Relaxed structures from a DFT study of Ga on Si's site near the interface of SiO2 on the polar faces of GaN

They can include metastable forms and reference structures, such as a clean host or a free molecule. Learned potentials proposed many of the starting structures, and made any amorphous part.

A periodic cell (Ga80H6N75O73Si32, charge -1), relaxed in r2SCAN:
266
Lattice="11.4786 0 0 -0.4415 11.4701 0 0.483 -0.349 25.1699" pbc="T T T"
N 2.288 8.867 0.433
N 8.433 7.208 0.537
N 4.581 11.121 0.615
N 9.36 4.189 0.709
N 3.2 5.745 0.724
N 0.092 6.493 0.701
N 5.389 8.021 0.701
N 1.876 0.472 0.847
N 0.992 3.479 0.85
N 6.228 4.891 0.758
N 10.693 9.571 0.831
N 10.299 1.194 0.91
N 7.18 1.935 0.907
N 7.708 10.363 0.864
N 4.091 2.733 0.971
Ga 1.853 7.078 1.245
Ga 4.049 9.356 1.22
Ga 3.704 0.892 1.347
Ga 11.105 4.755 1.347
Ga 7.994 5.437 1.276
Ga 10.234 7.742 1.252
Ga 7.178 8.557 1.334
Ga 1.016 10.098 1.309
Ga 6.745 0.122 1.389
Ga 8.963 2.437 1.437
Ga 2.744 4.008 1.436
Ga 4.975 6.212 1.376
Ga 0.549 1.713 1.494
Ga 5.862 3.195 1.528
Ga 9.443 10.897 1.498
N 1.88 7.055 3.243
N 10.235 7.782 3.247
N 4.076 9.325 3.225
N 3.665 0.898 3.333
N 11.132 4.731 3.315
N 8.043 5.5 3.267
N 4.97 6.263 3.319
N 7.173 8.543 3.289
N 1.007 10.078 3.278
N 6.739 0.128 3.352
N 0.57 1.685 3.418
N 8.938 2.443 3.393
N 5.853 3.197 3.444
N 2.751 3.985 3.371
N 9.405 10.852 3.424
Ga 3.198 5.78 3.944
Ga 0.105 6.529 3.898
Ga 8.492 7.267 3.939
Ga 5.397 8.056 3.925
Ga 2.332 8.822 3.925
Ga 10.73 9.545 3.945
Ga 1.898 0.383 3.961
Ga 10.276 1.177 4.024
Ga 7.177 1.907 4.012
Ga 4.068 2.687 4.002
Ga 0.983 3.483 3.993
Ga 9.363 4.247 3.962
Ga 6.299 5.003 3.984
Ga 7.622 10.321 3.973
Ga 4.529 11.086 3.959
N 1.886 0.384 5.917
N 7.165 1.919 5.95
N 0.987 3.466 5.926
N 9.362 4.248 5.916
N 6.294 5.005 5.932
N 3.219 5.765 5.893
N 0.116 6.523 5.874
N 8.495 7.278 5.905
N 5.416 8.051 5.897
N 2.34 8.83 5.89
N 10.739 9.558 5.9
N 7.626 10.324 5.93
N 4.536 11.093 5.924
N 10.278 1.165 5.971
N 4.067 2.697 5.955
Ga 8.931 2.454 6.539
Ga 11.139 4.734 6.532
Ga 1.896 7.039 6.5
Ga 10.262 7.791 6.536
Ga 9.407 10.82 6.544
Ga 6.747 0.13 6.569
Ga 3.643 0.895 6.555
Ga 0.587 1.675 6.564
Ga 5.849 3.22 6.56
Ga 2.74 3.998 6.556
Ga 8.044 5.51 6.596
Ga 4.974 6.274 6.574
Ga 7.178 8.547 6.573
Ga 4.104 9.312 6.568
Ga 1.007 10.083 6.572
N 1.924 7.041 8.426
N 6.761 0.135 8.524
N 3.641 0.899 8.505
N 0.604 1.668 8.52
N 8.919 2.451 8.466
N 5.841 3.229 8.509
N 2.713 4.009 8.497
N 11.136 4.713 8.476
N 4.985 6.271 8.539
N 10.259 7.794 8.49
N 7.193 8.552 8.539
N 4.126 9.312 8.539
N 1.012 10.09 8.549
N 9.432 10.807 8.493
N 8.026 5.504 8.561
Ga 10.267 1.17 9.015
Ga 0.157 6.518 9.002
Ga 7.163 1.944 9.132
Ga 4.045 2.726 9.066
Ga 9.369 4.218 9.135
Ga 2.335 8.79 9.132
Ga 4.542 11.126 9.126
Ga 1.905 0.396 9.227
Ga 0.972 3.457 9.192
Ga 3.21 5.772 9.18
Ga 8.509 7.279 9.202
Ga 5.454 8.026 9.214
Ga 10.744 9.539 9.208
Ga 7.672 10.337 9.168
Ga 6.258 4.986 9.253
N 10.236 1.18 10.89
N 3.987 2.76 10.948
N 0.226 6.519 10.866
N 7.132 1.951 11.076
N 9.357 4.203 11.072
N 3.225 5.766 11.099
N 2.377 8.79 11.068
N 7.745 10.362 11.111
N 4.538 11.146 11.104
N 0.899 3.427 11.215
N 8.511 7.262 11.175
N 5.481 8.051 11.233
N 10.793 9.482 11.249
N 1.934 0.408 11.273
N 6.21 4.961 11.273
Ga 4.122 9.341 11.497
Ga 11.107 4.843 11.613
Ga 6.802 0.155 11.704
Ga 3.757 1.044 11.739
Ga 0.435 1.566 11.717
Ga 8.927 2.411 11.668
Ga 5.726 3.115 11.725
Ga 10.35 7.589 11.681
Ga 9.541 10.905 11.68
Ga 2.72 4.001 11.794
Ga 8.019 5.446 11.784
Ga 1.895 7.002 11.787
Ga 7.274 8.612 11.882
Ga 1.106 10.032 11.896
Ga 4.897 6.276 11.988
O 10.632 6.057 13.056
O 10.994 0.341 13.176
O 4.941 1.994 13.171
H 2.749 3.962 13.316
H 1.692 6.946 13.297
O 8.946 1.973 13.425
O 6.221 11.254 13.432
O 8.204 5.291 13.569
O 1.581 9.76 13.602
O 7.449 8.904 13.672
O 4.711 6.467 13.801
Si 9.846 0.922 14.252
Si 9.627 5.568 14.26
Si 7.111 10.322 14.395
O 8.533 11.097 14.707
Si 5.002 2.379 14.78
O 6.081 3.614 14.838
O 10.196 4.224 14.925
O 3.653 10.565 14.929
Si 2.393 9.524 14.966
O 3.015 8.031 15.089
O 3.516 2.828 15.209
Si 3.874 6.661 15.185
O 9.655 6.794 15.31
O 2.842 5.402 15.368
O 10.589 1.669 15.469
O 5.483 1.165 15.718
O 1.013 3.454 15.701
O 6.164 10.208 15.712
Si 10.921 3.192 15.94
Si 2.548 3.912 15.936
O 7.396 5.822 16.018
Si 4.796 11.043 15.981
Si 6.803 4.294 16.139
O 1.478 9.881 16.219
Si 8.536 6.928 16.464
O 4.785 6.747 16.557
O 8.21 8.509 16.64
O 7.933 3.269 16.668
O 10.437 10.015 16.801
O 5.648 4.395 17.264
Si 0.45 9.723 17.447
O 10.361 3.355 17.462
O 2.821 3.831 17.495
Si 9.009 9.669 17.473
O 4.29 10.788 17.49
O 8.033 10.947 17.675
Si 5.247 5.86 17.865
O 9.092 6.459 17.904
Si 8.831 3.186 18.031
O 0.512 8.287 18.108
O 0.814 10.93 18.5
O 6.571 6.377 18.691
O 8.614 1.795 18.805
Si 2.719 4.707 18.855
O 1.38 5.54 18.923
O 4.046 5.665 18.902
Si 4.891 -0.185 19.033
Si 8.003 0.312 18.994
O 9.376 9.2 18.984
O 8.336 4.327 19.075
Si 8.104 5.938 19.086
O 6.413 0.344 19.166
O 3.948 1.113 19.27
Ga 1.012 7.217 19.484
O 2.846 3.565 19.981
O 4.096 10.061 20.04
Si 1.177 -0.217 20.085
O 2.552 7.887 20.19
Si 3.111 2.03 20.321
O 8.145 11.063 20.331
Si 9.411 10.054 20.367
O 1.663 1.288 20.452
O 8.519 6.562 20.504
O 10.688 11.023 20.566
O 11.177 7.03 20.753
Si 2.932 9.256 20.879
O 1.659 10.263 20.95
Si 9.734 7.304 21.311
O 9.365 8.891 21.471
O 4.012 2.177 21.661
O 5.375 0.033 22.349
O 3.261 8.951 22.479
Si 4.852 1.467 22.813
O 9.622 6.725 22.867
O 5.734 8.948 23.419
O 4.89 4.447 23.527
O 1.101 7.668 23.524
O 6.054 2.231 23.604
O 9.754 2.213 23.635
O 8.344 4.397 23.645
O 11.055 4.564 23.556
O 2.299 5.046 23.575
O 6.95 6.543 23.685
Si 2.276 8.722 23.743
O 7.781 -0.247 23.831
O 1.111 1.21 23.753
O 4.264 6.9 23.808
O 9.906 10.637 23.84
Ga 5.596 10.684 23.789
O 3.698 1.03 23.948
Ga 0.725 5.917 23.876
O 8.292 8.628 23.871
O 1.613 10.215 23.863
Si 9.773 3.757 24.049
Ga 6.585 4.006 23.971
Si 8.502 7.042 23.964
Ga 10.846 0.883 24.095
Si 3.752 5.379 24.09
Si 5.717 7.55 24.097
Si 2.304 0.287 24.253
Si 8.437 10.163 24.257
H 7.631 1.555 25.05
H 1.485 3.078 24.995
H 11.122 9.339 24.983
H 4.657 2.41 25.125

A periodic cell (Ga80H6N75O73Si32, net moment 1 μB), relaxed in r2SCAN:
266
Lattice="11.4786 0 0 -0.4415 11.4701 0 0.483 -0.349 25.1699" pbc="T T T"
N 2.297 8.838 0.427
N 8.425 7.2 0.536
N 4.578 11.112 0.635
N 9.363 4.177 0.705
N 3.198 5.72 0.73
N 0.094 6.478 0.706
N 5.382 8.002 0.708
N 1.878 0.448 0.829
N 0.994 3.458 0.846
N 6.23 4.874 0.758
N 10.699 9.557 0.817
N 10.297 1.176 0.903
N 7.183 1.919 0.908
N 7.702 10.35 0.861
N 4.096 2.715 0.986
Ga 4.052 9.341 1.236
Ga 7.996 5.423 1.281
Ga 1.857 7.055 1.261
Ga 10.233 7.729 1.255
Ga 7.172 8.544 1.346
Ga 1.021 10.076 1.308
Ga 6.747 0.113 1.41
Ga 3.7 0.878 1.371
Ga 8.965 2.425 1.439
Ga 2.743 3.985 1.45
Ga 11.107 4.734 1.355
Ga 4.975 6.19 1.386
Ga 0.549 1.69 1.489
Ga 5.866 3.179 1.537
Ga 9.442 10.879 1.497
N 1.882 7.04 3.248
N 10.236 7.769 3.244
N 4.077 9.311 3.232
N 3.663 0.883 3.343
N 11.134 4.716 3.316
N 8.045 5.487 3.267
N 4.971 6.247 3.324
N 7.173 8.53 3.294
N 1.01 10.063 3.272
N 6.74 0.115 3.362
N 0.571 1.669 3.412
N 8.941 2.43 3.392
N 5.856 3.183 3.45
N 2.751 3.97 3.38
N 9.407 10.836 3.42
Ga 0.105 6.514 3.903
Ga 8.494 7.253 3.943
Ga 5.398 8.041 3.933
Ga 2.333 8.808 3.932
Ga 10.732 9.531 3.946
Ga 1.896 0.368 3.968
Ga 10.278 1.162 4.025
Ga 7.181 1.896 4.02
Ga 4.071 2.674 4.012
Ga 0.983 3.465 3.998
Ga 9.364 4.233 3.967
Ga 6.302 4.99 3.991
Ga 3.199 5.764 3.953
Ga 7.625 10.307 3.981
Ga 4.531 11.072 3.97
N 1.887 0.371 5.92
N 0.988 3.452 5.93
N 9.364 4.236 5.918
N 6.297 4.993 5.937
N 3.221 5.754 5.899
N 0.119 6.511 5.877
N 8.498 7.266 5.906
N 5.418 8.039 5.903
N 2.342 8.819 5.894
N 10.742 9.546 5.899
N 7.63 10.312 5.934
N 4.539 11.081 5.93
N 10.28 1.153 5.971
N 7.168 1.907 5.955
N 4.07 2.685 5.961
Ga 8.936 2.443 6.543
Ga 11.141 4.722 6.536
Ga 1.898 7.028 6.505
Ga 10.264 7.78 6.539
Ga 9.411 10.809 6.548
Ga 6.75 0.118 6.574
Ga 3.644 0.883 6.56
Ga 0.588 1.663 6.569
Ga 5.852 3.208 6.566
Ga 2.741 3.985 6.56
Ga 8.047 5.498 6.599
Ga 4.976 6.262 6.579
Ga 7.181 8.536 6.576
Ga 4.106 9.301 6.575
Ga 1.008 10.071 6.577
N 1.927 7.032 8.431
N 6.766 0.125 8.528
N 3.644 0.889 8.51
N 0.607 1.658 8.524
N 8.924 2.443 8.469
N 5.845 3.219 8.513
N 2.715 3.999 8.501
N 11.139 4.703 8.481
N 4.988 6.261 8.543
N 10.263 7.785 8.492
N 7.197 8.543 8.54
N 4.129 9.303 8.546
N 9.436 10.798 8.496
N 8.03 5.495 8.564
N 1.016 10.08 8.553
Ga 10.27 1.161 9.02
Ga 0.159 6.509 9.005
Ga 7.168 1.935 9.133
Ga 4.048 2.717 9.065
Ga 9.372 4.209 9.14
Ga 2.338 8.783 9.137
Ga 4.547 11.118 9.127
Ga 1.908 0.387 9.229
Ga 0.974 3.447 9.194
Ga 3.213 5.762 9.18
Ga 8.513 7.269 9.203
Ga 5.46 8.016 9.214
Ga 10.747 9.53 9.209
Ga 7.676 10.328 9.169
Ga 6.263 4.976 9.254
N 10.24 1.174 10.895
N 3.99 2.753 10.948
N 0.23 6.513 10.87
N 7.138 1.945 11.078
N 9.361 4.197 11.081
N 3.229 5.76 11.102
N 2.381 8.786 11.079
N 7.749 10.355 11.114
N 4.545 11.139 11.108
N 0.904 3.421 11.22
N 8.517 7.255 11.176
N 5.489 8.043 11.233
N 1.937 0.4 11.276
N 6.215 4.955 11.276
N 10.797 9.476 11.251
Ga 4.132 9.333 11.492
Ga 11.11 4.837 11.616
Ga 6.808 0.149 11.704
Ga 3.759 1.036 11.732
Ga 0.44 1.56 11.719
Ga 8.931 2.404 11.671
Ga 5.731 3.109 11.718
Ga 10.353 7.585 11.68
Ga 9.545 10.899 11.679
Ga 2.724 3.993 11.792
Ga 8.023 5.441 11.787
Ga 1.899 6.995 11.784
Ga 7.281 8.605 11.882
Ga 1.107 10.028 11.897
Ga 4.904 6.271 11.981
O 10.64 6.055 13.063
O 11.005 0.34 13.181
O 4.948 1.995 13.169
H 2.755 3.961 13.315
H 1.699 6.938 13.298
O 8.954 1.97 13.433
O 6.245 11.263 13.439
O 8.202 5.308 13.578
O 1.544 9.757 13.62
O 7.462 8.9 13.674
O 4.707 6.479 13.795
Si 9.857 0.919 14.253
Si 9.63 5.569 14.259
Si 7.131 10.32 14.392
O 8.555 11.088 14.719
Si 5.005 2.383 14.771
O 6.075 3.624 14.844
O 10.19 4.219 14.923
Si 2.405 9.529 14.948
O 3.675 10.555 14.886
O 2.998 8.031 15.099
O 3.517 2.824 15.209
Si 3.873 6.666 15.174
O 9.667 6.785 15.327
O 2.844 5.405 15.37
O 10.593 1.663 15.481
O 5.487 1.167 15.709
O 1.011 3.456 15.701
O 6.182 10.209 15.712
Si 10.918 3.191 15.935
Si 2.547 3.911 15.921
Si 4.811 11.043 15.943
O 7.393 5.827 16.037
Si 6.796 4.298 16.144
O 1.532 9.921 16.235
O 4.786 6.763 16.547
Si 8.539 6.926 16.467
O 8.221 8.511 16.649
O 7.924 3.274 16.676
O 10.471 9.963 16.79
O 5.639 4.407 17.271
Si 0.487 9.79 17.433
O 10.361 3.369 17.46
O 2.815 3.836 17.486
Si 9.025 9.666 17.472
O 4.282 10.789 17.452
O 8.077 10.961 17.667
Si 5.243 5.879 17.852
O 9.094 6.477 17.919
Si 8.832 3.2 18.03
O 0.612 8.347 18.146
O 0.801 10.979 18.504
O 6.56 6.393 18.692
O 8.623 1.808 18.808
Si 2.73 4.707 18.839
O 1.367 5.516 18.933
O 4.023 5.706 18.883
Si 4.899 -0.16 18.976
Si 8.016 0.325 18.977
O 9.429 9.22 18.985
O 6.422 0.347 19.125
O 8.333 4.34 19.076
Si 8.09 5.947 19.087
O 3.942 1.119 19.233
Ga 0.916 7.146 19.488
O 2.878 3.583 19.976
O 4.098 10.074 19.989
Si 1.163 -0.163 20.093
O 2.5 7.963 20.057
Si 3.141 2.046 20.306
O 8.139 11.066 20.316
Si 9.413 10.074 20.372
O 1.682 1.323 20.457
O 8.494 6.582 20.505
O 10.686 11.053 20.581
O 11.143 7.037 20.769
Si 2.937 9.32 20.839
O 1.657 10.289 20.924
Si 9.693 7.317 21.331
O 9.36 8.91 21.473
O 4.071 2.173 21.619
O 5.284 -0.014 22.404
O 3.24 8.794 22.358
Si 4.848 1.47 22.82
O 9.598 6.736 22.873
O 5.639 8.942 23.444
O 4.887 4.419 23.538
O 11.043 4.57 23.54
O 1.121 7.649 23.514
O 6.082 2.208 23.578
O 9.764 2.206 23.626
O 8.344 4.394 23.643
O 2.295 5.021 23.572
O 1.095 1.125 23.714
O 6.923 6.53 23.682
Si 2.329 8.663 23.74
O 7.769 -0.267 23.811
O 4.24 6.876 23.812
O 1.806 10.207 23.792
O 9.889 10.61 23.832
Ga 5.584 10.683 23.837
O 3.666 1.133 23.949
Ga 0.729 5.896 23.901
O 8.23 8.614 23.86
Si 9.774 3.749 24.047
Ga 6.589 3.986 23.977
Si 8.473 7.031 23.975
Ga 10.832 0.858 24.096
Si 3.746 5.345 24.104
Si 5.694 7.535 24.112
Si 2.331 0.282 24.241
Si 8.419 10.145 24.257
H 1.495 3.071 24.991
H 11.115 9.321 24.97
H 7.63 1.539 25.051
H 4.641 2.389 25.141

A periodic cell (Ga80H6N75O73Si32, charge +1), relaxed in r2SCAN:
266
Lattice="11.4786 0 0 -0.4415 11.4701 0 0.483 -0.349 25.1699" pbc="T T T"
N 2.294 8.854 0.427
N 8.43 7.207 0.537
N 4.581 11.12 0.629
N 9.363 4.186 0.711
N 3.201 5.734 0.729
N 0.095 6.488 0.704
N 5.386 8.012 0.706
N 1.88 0.463 0.838
N 6.231 4.886 0.76
N 10.699 9.566 0.824
N 10.299 1.186 0.908
N 7.183 1.929 0.909
N 0.995 3.471 0.851
N 7.706 10.357 0.862
N 4.096 2.726 0.98
Ga 4.053 9.35 1.227
Ga 7.998 5.434 1.279
Ga 1.856 7.069 1.252
Ga 10.234 7.738 1.251
Ga 7.176 8.552 1.339
Ga 1.02 10.09 1.308
Ga 6.75 0.119 1.401
Ga 3.703 0.888 1.362
Ga 8.967 2.433 1.438
Ga 2.744 3.999 1.445
Ga 11.108 4.747 1.351
Ga 4.976 6.204 1.382
Ga 0.55 1.704 1.49
Ga 5.867 3.19 1.531
Ga 9.444 10.889 1.496
N 1.884 7.048 3.248
N 10.238 7.777 3.247
N 4.079 9.319 3.23
N 3.666 0.892 3.341
N 11.136 4.725 3.319
N 8.046 5.494 3.271
N 4.973 6.255 3.326
N 7.175 8.537 3.293
N 1.011 10.072 3.276
N 6.742 0.122 3.359
N 0.573 1.678 3.417
N 8.942 2.437 3.395
N 5.857 3.191 3.448
N 2.754 3.978 3.38
N 9.408 10.844 3.422
Ga 3.2 5.773 3.949
Ga 0.108 6.523 3.9
Ga 8.496 7.26 3.941
Ga 5.401 8.049 3.929
Ga 2.335 8.815 3.929
Ga 10.734 9.539 3.944
Ga 1.9 0.376 3.964
Ga 10.28 1.169 4.024
Ga 7.182 1.901 4.016
Ga 4.073 2.68 4.008
Ga 0.986 3.474 3.996
Ga 9.367 4.24 3.965
Ga 6.303 4.997 3.988
Ga 7.627 10.314 3.976
Ga 4.533 11.079 3.965
N 1.889 0.378 5.921
N 0.991 3.46 5.934
N 9.367 4.242 5.921
N 6.298 4.999 5.939
N 3.222 5.76 5.903
N 0.121 6.518 5.88
N 8.5 7.272 5.908
N 5.42 8.045 5.904
N 2.344 8.825 5.896
N 10.744 9.552 5.901
N 7.631 10.318 5.933
N 4.54 11.087 5.929
N 10.282 1.16 5.973
N 7.17 1.913 5.954
N 4.072 2.691 5.962
Ga 8.937 2.449 6.542
Ga 11.143 4.73 6.535
Ga 1.898 7.037 6.502
Ga 10.265 7.788 6.537
Ga 9.411 10.816 6.547
Ga 6.751 0.124 6.572
Ga 3.646 0.889 6.558
Ga 0.589 1.669 6.569
Ga 5.854 3.214 6.564
Ga 2.744 3.991 6.559
Ga 8.049 5.505 6.599
Ga 4.978 6.27 6.578
Ga 7.182 8.543 6.576
Ga 4.107 9.308 6.573
Ga 1.009 10.079 6.576
N 1.929 7.035 8.437
N 6.768 0.127 8.527
N 3.646 0.893 8.51
N 0.609 1.662 8.526
N 8.926 2.446 8.469
N 5.847 3.221 8.513
N 2.717 4.002 8.508
N 11.143 4.707 8.485
N 4.989 6.263 8.548
N 10.265 7.788 8.493
N 7.199 8.545 8.541
N 4.132 9.305 8.546
N 9.438 10.801 8.496
N 8.032 5.498 8.565
N 1.018 10.084 8.554
Ga 10.272 1.162 9.021
Ga 0.158 6.513 9.004
Ga 7.171 1.935 9.134
Ga 4.054 2.716 9.065
Ga 9.374 4.209 9.141
Ga 2.342 8.79 9.135
Ga 4.551 11.12 9.129
Ga 1.911 0.39 9.233
Ga 0.976 3.447 9.197
Ga 3.215 5.764 9.176
Ga 8.515 7.272 9.205
Ga 5.463 8.019 9.218
Ga 10.749 9.534 9.211
Ga 7.679 10.33 9.171
Ga 6.266 4.975 9.256
N 10.242 1.176 10.895
N 0.235 6.516 10.873
N 3.993 2.755 10.951
N 7.14 1.945 11.078
N 9.367 4.198 11.079
N 3.234 5.759 11.111
N 2.387 8.788 11.08
N 7.752 10.355 11.115
N 4.546 11.141 11.105
N 0.906 3.423 11.231
N 8.519 7.255 11.175
N 5.49 8.043 11.236
N 1.939 0.404 11.279
N 6.219 4.952 11.275
N 10.798 9.478 11.25
Ga 4.138 9.339 11.503
Ga 11.11 4.84 11.627
Ga 6.809 0.151 11.71
Ga 3.764 1.034 11.743
Ga 0.436 1.556 11.733
Ga 8.931 2.405 11.676
Ga 5.737 3.107 11.727
Ga 10.351 7.59 11.69
Ga 9.544 10.902 11.685
Ga 2.728 3.989 11.782
Ga 8.026 5.443 11.789
Ga 1.901 7.006 11.769
Ga 7.282 8.605 11.887
Ga 1.103 10.034 11.9
Ga 4.918 6.273 11.99
O 10.646 6.062 13.065
O 11.001 0.339 13.18
O 4.952 1.981 13.163
H 2.772 3.96 13.314
H 1.712 6.926 13.292
O 8.942 1.957 13.43
O 6.226 11.234 13.434
O 8.211 5.295 13.572
O 1.544 9.745 13.614
O 7.456 8.885 13.676
O 4.723 6.459 13.8
Si 9.846 0.911 14.258
Si 9.634 5.564 14.264
Si 7.12 10.304 14.398
O 8.543 11.078 14.707
Si 5.006 2.369 14.771
O 6.076 3.608 14.838
O 10.202 4.212 14.912
O 3.661 10.538 14.9
Si 2.394 9.511 14.951
O 2.992 8.007 15.063
O 3.51 2.816 15.183
Si 3.871 6.646 15.169
O 2.833 5.387 15.335
O 9.662 6.78 15.325
O 10.582 1.655 15.48
O 5.473 1.151 15.709
O 1.009 3.435 15.698
O 6.169 10.195 15.713
Si 10.914 3.181 15.938
Si 2.54 3.897 15.911
O 7.384 5.821 16.023
Si 4.798 11.027 15.959
Si 6.8 4.288 16.138
O 1.508 9.87 16.231
Si 8.531 6.92 16.466
O 4.762 6.74 16.554
O 8.208 8.503 16.64
O 7.93 3.267 16.668
O 10.448 9.977 16.783
O 5.639 4.392 17.262
Si 0.456 9.745 17.434
O 10.359 3.361 17.46
O 2.826 3.837 17.471
Si 9.009 9.66 17.468
O 4.274 10.772 17.465
O 8.051 10.949 17.664
Si 5.247 5.858 17.859
O 9.085 6.462 17.912
Si 8.829 3.186 18.031
O 0.541 8.301 18.12
O 0.8 10.936 18.5
O 6.56 6.377 18.693
O 8.617 1.794 18.802
Si 2.726 4.695 18.835
O 1.374 5.525 18.912
O 4.032 5.674 18.893
Si 4.892 -0.181 18.995
Si 8.005 0.312 18.98
O 9.405 9.206 18.978
O 6.412 0.34 19.134
O 8.328 4.325 19.075
Si 8.095 5.933 19.088
O 3.938 1.108 19.237
Ga 0.965 7.181 19.492
O 2.838 3.558 19.963
O 4.092 10.067 20.015
Si 1.159 -0.206 20.088
O 2.534 7.913 20.113
Si 3.122 2.022 20.303
O 8.131 11.053 20.318
Si 9.404 10.058 20.365
O 1.675 1.284 20.459
O 8.509 6.562 20.506
O 10.677 11.035 20.572
O 11.164 7.019 20.763
Si 2.933 9.276 20.849
O 1.644 10.249 20.927
Si 9.713 7.302 21.321
O 9.367 8.892 21.467
O 4.042 2.176 21.625
O 5.332 0.013 22.384
O 3.251 8.866 22.416
Si 4.843 1.479 22.811
O 9.616 6.73 22.873
O 5.675 8.948 23.437
O 4.888 4.423 23.54
O 1.113 7.658 23.516
O 6.065 2.231 23.578
O 9.748 2.208 23.641
O 8.351 4.405 23.647
O 11.056 4.56 23.551
O 2.297 5.031 23.574
O 1.1 1.175 23.737
O 6.937 6.533 23.684
Si 2.3 8.695 23.743
O 7.775 -0.255 23.82
O 4.259 6.88 23.803
O 1.712 10.216 23.821
O 9.899 10.622 23.837
Ga 5.592 10.686 23.826
O 3.681 1.089 23.942
Ga 0.727 5.904 23.886
O 8.252 8.621 23.862
Ga 6.596 4.014 23.972
Si 8.489 7.036 23.969
Ga 10.836 0.871 24.092
Si 9.776 3.753 24.05
Si 3.747 5.359 24.1
Si 5.707 7.542 24.105
Si 2.315 0.29 24.247
Si 8.428 10.153 24.255
H 1.491 3.079 24.996
H 11.119 9.334 24.976
H 7.639 1.548 25.052
H 4.645 2.404 25.134
